Calculated properties

[transition-state theory on HSE06-D3(BJ)//r2SCAN+rVV10] amorphous SiO2 with 4.1 OH per nm², bis(ethylbenzene)molybdenum adsorbed on a full inhibitor layer of acetic acid (bound by AcOH + OH* → C2H3O2* + H2O; 3.4 per nm²), 1.45 nm² cell (remark: not checked against measurements; one patch of a glass that a learned potential made; the slab has a lower form; with estimated vibrations): activation energy for molecular desorption from the Arrhenius equation at 250 °C = 0.63 eV, log10 of the molecular desorption rate constant in s⁻¹ at 150 °C = 11.0, log10 of the molecular desorption rate constant in s⁻¹ at 250 °C = 12.4